DFT results

According to r2SCAN meta-GGA, S-doped Σ3 (111)[1-10] symmetric tilt grain boundary of fcc Cu (areal solute density 1/0.66 nm⁻²) (remark: not checked against measurements) has a FS segregation energy with the solute staying at the site exposed by cleavage, substitutional site in bulk Cu as zero (negative = bound) of -1.56 eV.